- TiMo3N4 (P2/m): MACE-MPA-0 (machine-learned potential) enthalpy of formation -0.7 eV per atom